DFT results

DFT-PBE gives rhombohedral Zr3O (R-3c) (+1.5% axial strain in the [0001] direction) a ⟨ε⊥⟩ of -0.438 %.
DFT-PBE predicts that trigonal GaAl2PAs2 (P3m1) (-1.5% axial strain in the [0001] direction) has a ⟨ε⊥⟩ of 0.298 %.
DFT-PBEsol gives trigonal CaMg2Bi2 (P-3m1) (-1.5% axial strain in the [11-20] direction) a ⟨ε⊥⟩ of 0.414 %.
rev-vdW-DF2 predicts that hexagonal Nb2WMoS8 (P-6m2) (+1% axial strain in the [11-20] direction) has a ⟨ε⊥⟩ of -0.184 %.
DFT-PBE predicts that hexagonal magnesium sulfide (P6_3mc) (-1.5% axial strain in the [1-100] direction) has a ⟨ε⊥⟩ of 0.511 %.
DFT-PBEsol gives β-tin Si (I41/amd) (-1.2% uniaxial strain along [110]) a ⟨ε⊥⟩ of 0.287 %.
DFT-PBEsol gives trigonal Ru2RhPt (P3m1) (-1.2% axial strain in the [1-100] direction) a ⟨ε⊥⟩ of 0.341 %.
DFT-PBE gives tetragonal Sr2NbTiO6 (P4/mmm) (-0.8% axial strain in the [001] direction) a ⟨ε⊥⟩ of 0.168 %.
DFT (r2SCAN) predicts that trigonal AgIn (P3m1) (+0.8% axial strain in the [0001] direction) has a ⟨ε⊥⟩ of -0.305 %.
DFT-PBE predicts that trigonal TiSi2C3 (P3m1) (+1% axial strain in the [0001] direction) has a ⟨ε⊥⟩ of -0.179 %.
DFT-PBEsol predicts that aluminum nitride (+1% axial strain in the [1-100] direction) has a ⟨ε⊥⟩ of -0.254 %.
DFT (LDA) predicts that In2GaAlO6 (P-6m2) (+1.5% uniaxial strain along [11-20]) has a ⟨ε⊥⟩ of -0.513 %.
DFT-PBE gives Hg2ZnS2Se (P3m1) (-3% uniaxial strain along [1-100]) a ⟨ε⊥⟩ of 1.013 %.
DFT-PBE gives tetragonal Y3Al2 (P4_2/mnm) (-1.2% axial strain in the [001] direction) a ⟨ε⊥⟩ of 0.339 %.
PBE+D3(BJ) gives trigonal WMoSe3Te (P3m1) (-4.5% axial strain in the [1-100] direction) a ⟨ε⊥⟩ of 0.860 %.
DFT-PBE gives rhombohedral Sc3InAlN5 (R3m) (+1% axial strain in the [1-100] direction) a ⟨ε⊥⟩ of -0.233 %.
DFT-PBE gives tetragonal FePt2Ni9 (P4/mmm) (+1% axial strain in the [001] direction) a ⟨ε⊥⟩ of -0.371 %.
DFT-PBEsol predicts that MgZrBi2 (R-3m) (-1% uniaxial strain along [0001]) has a ⟨ε⊥⟩ of 0.385 %.
rev-vdW-DF2 gives trigonal GeBi3SbTe7 (P3m1) (-2.4% axial strain in the [11-20] direction) a ⟨ε⊥⟩ of 0.780 %.
DFT (r2SCAN) predicts that rhombohedral HfZr2Nb2N5 (R3m) (+1% axial strain in the [0001] direction) has a ⟨ε⊥⟩ of -0.325 %.
PBE+D3(BJ) gives tetragonal hafnium silicon telluride (P4/nmm) (-1.5% axial strain in the [110] direction) a ⟨ε⊥⟩ of 0.658 %.
DFT (LDA) gives TiSiO4 (P-6m2) (+2% uniaxial strain along [1-100]) a ⟨ε⊥⟩ of -0.800 %.
DFT (r2SCAN) predicts that BiRuO3 (R3c) (+2.4% uniaxial strain along [0001]) has a ⟨ε⊥⟩ of -0.505 %.
DFT-PBEsol gives HfO2 (P42/nmc) (-1.5% uniaxial strain along [001]) a ⟨ε⊥⟩ of 0.172 %.